HISS gives the (010) facet of monoclinic Sr₂Ag₂ZrS₅ (space group C2/m) (5.8 Å slab) an electron affinity of 4.2 eV.
r2SCAN predicts that the (100) facet of tetragonal YNi₂Sb₂ (space group P4/nmm) (8.7 Å slab) has a density of states within about 0.2 eV of the Fermi level of 0.544 states/eV per atom.
r2SCAN gives the point defect In_Al in cubic manganese aluminum (MnAl) (space group Pm3̄m) (substitution level 1/16) a density of states within about 0.4 eV of the Fermi level of 0.579 states/eV per atom, a spin polarisation near the Fermi level of -20.10 %, a net spin moment of the cell of 46.16 μB and a largest spin moment on one atom of 3.024 μB.
r2SCAN+SOC gives cubic Ti₃In (space group Pm3̄m) a density of states within about 0.4 eV of the Fermi level of 1.230 states/eV per atom.
HSE06 predicts that a neutral Cu-on-Al antisite (14-fold site) in YbCu4Al8 (space group Immm) (26-atom cell) has a density of states within about 0.4 eV of the Fermi level of 0.196 states/eV per atom.
rev-vdW-DF2 predicts that monoclinic Ag₂N₂C₂SO (space group Pm) has a hole mass (harmonic mean over directions) of 0.815 m_e, a shear modulus (Hill average) of 4.21 GPa, a Young's modulus (Hill average) of 11.58 GPa, a highest zone-centre vibration of the computed cell of 2196 cm⁻¹ and a Poisson's ratio (Hill average) of 0.374.
r2SCAN gives the point defect Cu_Ag (site 2 of 2) in triclinic KAgCdSe₂ (space group P1̄) (substitution level 1/6) (remark: doubtful: it includes the strain energy of another functional's geometry) a substitution energy of -0.1 eV.
rVV10 gives monoclinic Pb₄At₇I (space group Cm) a shear modulus (Hill average) of 7.13 GPa, a Young's modulus (Hill average) of 18.80 GPa, a highest zone-centre vibration of the computed cell of 108.5 cm⁻¹, an energy of mixing from PbAt2 and PbI2 in the P63mc structure of 0.367 meV/atom, a Poisson's ratio (Hill average) of 0.319 and a hole mass (harmonic mean over directions) of 0.426 m_e.
LDA gives the point defect Zn_Cu in trigonal Zr₃NiCu₂Al₃ (space group P31m) (substitution level 1/6) a density of states within about 0.4 eV of the Fermi level of 0.539 states/eV per atom.
PBEsol+DMFT gives Pb substituting for Ga in MnGaGe (space group P4/nmm) (1 in 8) a largest lasting moment of a d shell in the paramagnet of 2.792 μB and a largest instantaneous moment of a d shell of 3.147 μB.
PET-OMAD-S (machine-learned potential) predicts that monoclinic Li₂CdSiTe₂Se₂ (space group C2) has a formation energy of -0.6 eV/atom.
AM05 gives the point defect Mo_Nb (3-fold site) in Nb₄AlC₃ MAX phase (dopant: Mo, 12.5%) a density of states within about 0.4 eV of the Fermi level of 0.363 states/eV per atom.
r2SCAN predicts that a (11-20) film of Ba₅Sr₂ (≈10-Å-thick layer, film plane {110} in the underlying cubic frame, outermost Ba exchanged for La) has a work function of 2.8 eV.
PBEsol predicts that the (100) facet of monoclinic Pb₄STe₃ (space group C2/m) (14.5 Å slab) has a surface energy of 0.5 J/m2.
HSE06 predicts that the (112̄0) facet of trigonal IrCo₄Ni₃ (space group P3m1) (6.3 Å slab) has a work function of 4.2 eV.
optB86b-vdW predicts that Pb substituting for Ga in Cr6GaGe (space group Pm-3) (1 in 4) (remark: doubtful: it includes the strain energy of another functional's geometry) has a substitution energy of 3.0 eV.